* V₂SnC MAX phase (101̄2) [P6₃/mmc, no. 194]: DFT-r2SCAN surface energy σ 1.63 J/m^2
* Nb₂ReB₂ [P4/mbm, no. 127]: DFT-r2SCAN net magnetization 0.00 Bohr magnetons per atom
* HfTa₃C₂ [P3̄m1, no. 164]: DFT-r2SCAN ΔHf -0.69 eV/atom
* TaAu4 [I4/m]: DFT-r2SCAN ΔHf 0.02 eV/atom
* Sr₂Au₃As [Imm2, no. 44]: r²SCAN+rVV10 elastic shear modulus 29 GPa, modulus of elasticity in tension 76 GPa
* Cd4TeS3 [P-43m]: r²SCAN+rVV10 ρ 5.13 g/cc, energy above the convex hull of competing phases 33 meV/atom, cohesive energy 2.82 eV/atom
* SrNi4O8 [C2/m], gap: HSE06, wavelength: 328, period: 90, width: 27, height: 135: r²SCAN+U with the gap of HSE06, with independent particles real part of the film's complex refractive index at 328 nm 3.43, film k at 328 nm 0.62
* Y₂HgO₄ (001) [C2/m, no. 12]: DFT-r2SCAN valence band maximum below the vacuum level 6.37 eV
* TlScSe₂ [R3̄m, no. 166]: r²SCAN+rVV10 ρ 6.59 g/cc, energy above the convex hull of competing phases -45 meV/atom, cohesive energy 4.45 eV/atom
* Pd₂InO₄ [I4₁/a, no. 88]: Boltzmann equation in r²SCAN (remark: without scattering by electrons; metallic, and in good metals electrons carry most of the heat; the lattice part leaves out scattering by electrons, so may be too high) κL,max/κL,min at 300 K (r2SCAN, BTE) 1.56, 300 K lattice thermal conductivity (LTC) in the lowest-κ direction from r2SCAN Boltzmann transport calculations 4.82 W m⁻¹ K⁻¹, lattice thermal conductivity (κxx + κyy + κzz)/3 at 300 K (r2SCAN, BTE) 6.60 W m⁻¹ K⁻¹, r²SCAN κl,avg at T = 300 K and grain size d = 20 nm 3.22 W m⁻¹ K⁻¹
* In2SiTe [I-42d], temperature: 600, bands: hse06, carriers: electrons, doping: 19: strained cells' stresses (r²SCAN+rVV10) longitudinal elastic constant cl (input to AMSET) 78 GPa
* Pb₂TiO₄ [Pnma, no. 62]: DFT-HSE06 ΔHf -1.92 eV/atom
* Hf₃Fe₈Ga [R3m, no. 160], wavelength: 633, thickness: 10: DFT-r2SCAN b* value 4, C* 5, α_sol (flat surface) 41 %, luminous transmittance in daylight (10 nm film) 18 %, energy width of the hyperbolic regime 0.00 eV, polarization-dependent reflectance difference (633 nm) 2 points
* Cu₂Zn₃Sb₄O₁₆ [P1, no. 1]: AMSET without the carriers' screening of phonons (r²SCAN's bands fitted to HSE06's, with spin-orbit coupling) AMSET electron drift mobility at T = 900 K 0.0 cm² V⁻¹ s⁻¹, AMSET power factor at 900 K and optimal electron doping 0.2 μW/(cm K²), AMSET thermopower at n = 10¹⁹ cm⁻³ and T = 900 K -508 μV/K, peak n-type ZT at 900 K with an assumed lattice thermal conductivity 0.02, second-best-axis μn at 900 K computed with AMSET 0.0 cm² V⁻¹ s⁻¹, electron POP scattering rate at 900 K (undoped crystal) 1239.1 per ps
* Pb2SeS [R-3m], temperature: 300: DFT-PBEsol largest principal value of the PBEsol BTE lattice thermal conductivity tensor at 300 K 1.69 W m⁻¹ K⁻¹, average κL at 300 K without isotope scattering (PBEsol, phonon BTE) 1.56 W m⁻¹ K⁻¹, relative contribution of four-phonon processes to the scattering of heat-carrying modes at 300 K, from the Boltzmann transport equation with the PBEsol functional 15.9 %, thermal-conductivity-weighted median phonon mean free path Λ50 at 300 K (Boltzmann transport, PBEsol) 6.3 nm, κL along a at 300 K (PBEsol, phonon BTE) 1.48 W m⁻¹ K⁻¹, lattice thermal conductivity along the b axis at 300 K from the Boltzmann transport equation with PBEsol 1.48 W m⁻¹ K⁻¹
* brizziite (NaSbO₃): MPB, on r²SCAN with the gap of HSE06 shortest wavelength with anomalous dispersion in a waveguide 647 nm
* Y₅GeS₄ (001) [I4/m, no. 87]: DFT-r2SCAN E_vac − EF 2.56 eV
* ZrSnTe₄ [Cmc2₁, no. 36]: DFT-HSE06 theoretical Eg^dir 0.70 eV
* CaPdSn₂ [Cmcm, no. 63]: DFT-r2SCAN ΔHf -0.69 eV/atom
* Ca₄CdS₅ [R3m, no. 160]: Boltzmann equation in the hybrid HSE06 ratio of coherences' conductivity κC to total lattice thermal conductivity at 300 K (Boltzmann equation, HSE06) 2.96 %, HSE06 Boltzmann-transport lattice thermal conductivity anisotropy (highest/lowest direction) at 300 K 2.78, smallest eigenvalue of κ_lat (HSE06, phonon BTE, T = 300 K) 2.81 W m⁻¹ K⁻¹, average phonon broadening relative to mode frequency at 300 K from the BTE with the HSE06 hybrid functional 1.66 %, average lattice thermal conductivity at 300 K from the Boltzmann transport equation (HSE06) 6.16 W m⁻¹ K⁻¹, average lattice thermal conductivity at 300 K for a grain size of 20 nm (HSE06) 3.1 W m⁻¹ K⁻¹
* ZnAlAsS [R3m, no. 160]: derived from AMSET without the carriers' screening of phonons (r²SCAN's bands fitted to HSE06's, with spin-orbit coupling), and from the phonons' Boltzmann equation (r²SCAN+rVV10) figure of merit zT at 600 K and optimal electron doping, with κl scaled from its 300 K value 0.041
* Sc₄NiGe₈ [Pmm2, no. 25]: DFT-r2SCAN clean-limit λL (r2SCAN, SOC-corrected where applicable) 56 nm, clean-limit coherence length (r2SCAN, with any SOC correction) 4173 nm, electron–phonon coupling constant times mean square phonon energy (r2SCAN, including any spin–orbit correction) 130 meV², ω_log 15.9 meV
* Rb₂NdAs₅O₁₅ (010) [Cc, no. 9]: DFT-r2SCAN surface energy σ 0.60 J/m^2
* Ti₄BN₂ [Cmcm, no. 63]: DFT-r2SCAN volume per atom 11.0 Å³/atom